Computed values

At the r2SCAN+rVV10 level, hafnium at the zirconium position in ZrMo2O8 (space group C2/m, #12) (1 in every 4 substituted) shows an avg. dopant–NN distance (6 neighbors) of 2.061 Å. According to r2SCAN, magnesium at the bismuth position (site 1 of 2) in MnBi2GeS6 (space group R3, #146) (1 in every 6 substituted) (remark: not the ground state) has an avg. dopant–NN distance (6 neighbors) of 2.634 Å. According to r2SCAN, lead at the bismuth position in BiNiF6 (space group R-3, #148) (1 in every 4 substituted) has an avg. dopant–NN distance (6 neighbors) of 2.092 Å. At the r2SCAN level, Mg substituting for Bi in Fr2AgBiCl6 (space group Fm-3m) (1 in 4) (remark: doubtful: a reported test of magnetic order or of stability may not show what is said of it) shows an avg. dopant–NN distance (6 neighbors) of 2.561 Å.